Calculated properties

When the neutral point defect Al_{Ga} in tetragonal In2GaAlN4 [P-42m, no. 111] (supercell of 32 atoms) is calculated with DFT-r2SCAN, the average outward displacement of the defect's nearest neighbors is -0.053 Å and the largest atomic shift in the host crystal is 0.053 Å. We ran DFT-HSE06 on the (001) surface of BiMnO3 [Pnma] (8.1 Å film) and found that its largest local spin magnetic moment μ_spin is 3.494 μ_B. We ran r²SCAN+D3(BJ) on a sheet of NbPtS2Se2 [Pm] (2 layers) and found that its mean nearest-neighbour distance is 2.456 Å, its z_max − z_min of the atomic positions is 9.334 Å and its average interlayer spacing is 5.972 Å. When tetragonal Fe4Pt5Ni4 [I4/m, no. 87] is calculated with DFT-r2SCAN, the V/N is 13.1 Å^3/atom.